* CF3 adsorbed on Si(100)-(2×1) with one OH and one H per dimer, all OH on the same side of the row, coverage 0.85 × 10¹⁴ cm⁻², molecular state: rev-vdW-DF2//r²SCAN+rVV10 (remark: not checked against measurements; at best metastable, as a reacted form is lower in r2SCAN+rVV10; a bond of the surface opens) adsorption energy (negative if bound) -0.92 eV
* SiCl4 adsorbed on dried amorphous SiO2, with strained, exposed Si and 1.4 free OH per nm², coverage 0.69 per nm², intact: rev-vdW-DF2//r²SCAN+rVV10 (remark: the same calculation in r2SCAN+rVV10 missed its lab check; one small patch, and a learned potential made the glass; the surface is metastable, as it has a lower form; at best metastable, as a reacted form is lower in r2SCAN+rVV10) adsorption energy (negative if bound) -0.49 eV
* Si2Cl6 on the clean bixbyite Y2O3(111) surface, coverage 0.52 × 10¹⁴ cm⁻², molecular state: HSE06-D3//r²SCAN+rVV10 (remark: not checked against measurements; at best metastable, as a reacted form is lower in r2SCAN+rVV10) adsorption energy (negative if bound) -2.85 eV
* aniline adsorbed on Ir(111), with a quarter layer of O in fcc hollows (2×2), coverage 0.98 × 10¹⁴ cm⁻², molecular state: rev-vdW-DF2 (remark: not checked against measurements; a bond of the surface opens) adsorption energy (negative if bound) -1.77 eV